Calculated properties

r²SCAN run on LaYGa2O6 in I41 finished: heat of formation = -2.99 eV/atom
r²SCAN run on Co2Ru5 in R-3m finished: heat of formation = 0.13 eV/atom
r²SCAN run on barium monoferrite (BaFe₂O₄) in #36 finished: heat of formation = -2.18 eV/atom
r²SCAN run on LaNiAl3 in I4mm finished: heat of formation = -0.57 eV/atom